{"compound": "α-cristobalite SiO₂(101) at a single-silanol coverage of 4.9 groups/nm²", "system": "etch step (*O)2SiF2 + H2S(g) → (*O)SiF2(SH) + *OH (H2S breaking the Si-O back bond; once the site has reacted with 1 HF), 1.63 nm² cell", "method": "HSE06-D3(BJ)//r2SCAN+rVV10 with a CCSD(T) cluster correction", "remark": "not checked against measurements", "reactant adsorption energy (negative if bound) [eV]": -0.50, "product energy minus the sum of the isolated reactant energies [eV]": 0.57}
{"compound": "H-covered Si(001)-2×1 with unrebonded SB steps", "system": "reaction Si2H6(g) + H* → Si2H5* + H2(g) (exchange with a surface group; the molecule's Si atom gives one of its own H atoms to the leaving group, and takes the surface's) at a surface Si atom at a step's edge, 4.73 nm² cell", "method": "RPBE//r2SCAN+rVV10", "remark": "not checked against measurements", "adsorption energy before reaction (negative if bound) [eV]": 0.23, "reaction energy ΔE, separated reactants → separated products [eV]": 0.39, "energy change from separated reactants to products still adsorbed on the surface [eV]": 0.38, "desorption energy E_des (gaseous product) [eV]": 0.00}